First-principles data

F-43m AlAs(110) on I-42d CuGaSe2(110), fit 3 was studied in hybrid DFT (HSE06) (remark: this method missed its lab check), where its band offset VBM(AlAs) − VBM(CuGaSe2) equals -0.07 eV and its band offset CBM(AlAs) − CBM(CuGaSe2) equals 0.53 eV.

Within DFT (r2SCAN), the interface between RhSi and diamond(110) is found to have an interfacial energy of 3.41 J/m².

P-3m1 PtS2(0001) on P-6m2 InSe(0001) was studied in r²SCAN+rVV10, where its work of separation W_sep equals 0.24 J/m², its shortest nearest-neighbour distance across the interface equals 3.45 Å and its interface dipole barrier equals 0.06 eV.

CoW in contact with a-HfO2 was studied in DFT (r2SCAN) (remark: a learned potential made the glass), where its vacuum work function of the separated metal slab equals 4.445 eV and its work per unit area to separate the interface without relaxation equals 2.735 J/m².

Within r²SCAN+rVV10, the tetragonal BaSrTi2O6(100) [perovskite (110)]/trigonal Si3N4(10-10) interface is found to have a work of separation W_sep of 2.81 J/m², a shortest nearest-neighbour distance across the interface of 1.62 Å and an interface dipole barrier of -3.13 eV.

the cubic SrF2(110)/tetragonal SnO2(100) interface was studied in r²SCAN+rVV10, where its work of separation W_sep equals 0.67 J/m², its shortest nearest-neighbour distance across the interface equals 2.05 Å and its interface dipole barrier equals -2.40 eV.

Within r²SCAN with HSE06 band edges, the interface between HfGe and AlGaSb2(001) (remark: this method failed its lab check) is found to have an electron injection barrier of 0.36 eV and a hole injection barrier of 0.48 eV.

Within r²SCAN with hybrid band edges, amorphous Hf0.6Sr0.4O1.6 on 4H-SiC (remark: a learned potential made the glass) is found to have a hole injection barrier of 2.546 eV.

tetragonal SnO2(110) covered by tetragonal MgGeP2(110) was studied in r²SCAN+rVV10 with HSE06 band edges, where its band offset VBM(MgGeP2) − VBM(SnO2) equals 2.23 eV and its band offset CBM(MgGeP2) − CBM(SnO2) equals 1.46 eV.

R-3m NaHoS2(10-14) on F-43m YPtSb(110) was studied in r²SCAN+rVV10, where its work of separation W_sep equals 0.87 J/m², its shortest nearest-neighbour distance across the interface equals 2.54 Å and its interface dipole barrier equals -0.55 eV.

Within r²SCAN with HSE06 band edges, W3Zr in contact with a-ZrO2 (remark: a learned potential made the glass; doubtful) is found to have a hole injection barrier of 4.127 eV.

Within r²SCAN+rVV10, the cubic Au(110)/cubic Sc2O3(110) interface is found to have a shortest nearest-neighbour distance across the interface of 2.23 Å and an interface dipole barrier of 1.49 eV.

cubic SiGe(110) covered by cubic GaP(110), lattice match 2 was studied in r²SCAN+rVV10 (remark: this method missed its lab check), where its band offset VBM(GaP) − VBM(SiGe) equals -0.76 eV and its band offset CBM(GaP) − CBM(SiGe) equals 0.34 eV.

Within DFT (r2SCAN), largely disordered Hf3Cu in contact with a-HfO2 (remark: a learned potential made the glass; this method failed its lab check) is found to have an effective gate work function φ_m,eff of 3.573 eV.

Within r²SCAN+rVV10 with HSE06 band edges, a cubic Pd13Te3(100)/cubic ScN(100) Schottky contact (remark: this method failed a lab check: a barrier's change between two metals on one substrate) is found to have an electron injection barrier of 0.15 eV and a hole injection barrier of 0.77 eV.

the orthorhombic PtSi(100)/cubic Ge(111) interface was studied in r²SCAN+rVV10 (remark: this method failed a lab check: work of separation), where its work of separation W_sep equals 2.17 J/m².

the cubic CsF(100)/rhombohedral Ag3AsS3(11-20) interface was studied in r²SCAN+rVV10, where its work of separation W_sep equals 0.33 J/m², its shortest nearest-neighbour distance across the interface equals 2.22 Å and its interface dipole barrier equals -1.38 eV.

an orthorhombic BaPd(010)/monoclinic Sc2Si2O7(010) Schottky contact was studied in r²SCAN+rVV10 with HSE06 band edges (remark: this method failed a lab check: a barrier's change between two metals on one substrate), where its electron injection barrier equals 1.51 eV and its hole injection barrier equals 4.87 eV.

Within r²SCAN+rVV10 with HSE06 band edges, an orthorhombic CuTe(001)/cubic CaF2(111) Schottky contact (remark: this method failed a lab check: a barrier's change between two metals on one substrate) is found to have an electron injection barrier of 4.83 eV and a hole injection barrier of 4.66 eV.

Within r²SCAN with HSE06 band edges, the interface between TaPt3 and H-terminated diamond(111) (remark: this method failed its lab check) is found to have an electron injection barrier of 4.73 eV and a hole injection barrier of 0.57 eV.

Within DFT (r2SCAN), VPt on 4H-SiC(0001) is found to have an interfacial energy of 1.32 J/m².

Within a dielectric-dependent hybrid + SOC, LaInO3/BaZrO3 on LaInO3(001) (remark: this method failed a lab check: barrier for electrons) is found to have a band offset CBM(BaZrO3) − CBM(LaInO3) of -0.004 eV.

TiAl(101) on a ZrO2-terminated BaZrO3(001) substrate was studied in r²SCAN+rVV10, where its equilibrium interfacial distance d_0 equals 1.55 Å.

the hexagonal Ru(0001)/cubic PaN(111) interface was studied in r²SCAN+rVV10, where its work of separation W_sep equals 5.10 J/m², its shortest nearest-neighbour distance across the interface equals 2.51 Å and its Φ(Ru) − Φ(PaN) equals 1.96 eV.

tetragonal InGaSb2(100) [zincblende (110)] covered by monoclinic Y2SiO5(20-1) was studied in r²SCAN+rVV10 with HSE06 band edges, where its band offset VBM(Y2SiO5) − VBM(InGaSb2) equals -3.94 eV and its band offset CBM(Y2SiO5) − CBM(InGaSb2) equals 2.51 eV.

the tetragonal NbGa3(001)/monoclinic As2Te3(001) interface was studied in r²SCAN+rVV10 (remark: this method failed a lab check: work of separation), where its work of separation W_sep equals 1.38 J/m².

Cu(111) on a Li2O(110) substrate was studied in r²SCAN+rVV10 with HSE06 band edges, where its electron injection barrier equals 3.69 eV.

the TiO2(112) [I41/amd]/ML WS2 interface was studied in r²SCAN+rVV10 (remark: carriers leaked into the film; this method missed its lab check), where its film electronic permittivity (out-of-plane) equals 5.97.

the interface between Ir and GaSb(001) was studied in r²SCAN with HSE06 band edges (remark: this method failed a lab check: a barrier's change between two contacts on one III–V crystal; this method failed a lab check: a barrier's change between two nitrides or other such compounds on Si or Ge), where its electron injection barrier equals 0.58 eV and its hole injection barrier equals -0.04 eV.

Zr2Ga on GaAs(001) was studied in DFT (r2SCAN), where its interfacial energy equals -0.13 J/m².

Cmcm SrSn(010) on P4mm BaTiO3(110) was studied in r²SCAN+rVV10 (remark: this method failed a lab check: work of separation), where its work of separation W_sep equals 1.03 J/m².

a hexagonal Pm(0001)/rhombohedral Sr3V2O8(0001) Schottky contact was studied in r²SCAN+rVV10 with HSE06 band edges (remark: this method failed a lab check: a barrier's change between two metals on one substrate; 4f levels left out), where its electron injection barrier equals 0.55 eV and its hole injection barrier equals 4.68 eV.